{"formula": "low-density amorphous InGaZnO4 (5.24 g/cm³)", "case": "O atom (bonded to 2 In and 2 Zn; 3.61 Å from the defect) at an O vacancy holding two H (charge +2; as one H on metal and a hydroxyl; the missing O was bonded to 2 Ga and 2 Zn; nearest metals Ga at 1.8 Å, Ga at 1.9 Å, Zn at 2.6 Å, Zn at 3.4 Å and Zn at 3.6 Å)", "xc": "LAK on r2SCAN geometries", "remark": "such values missed their lab check; a learned potential made the glass; includes a lasting rearrangement of the glass", "oxygen-17 quadrupolar coupling C_Q [MHz]": -2.87}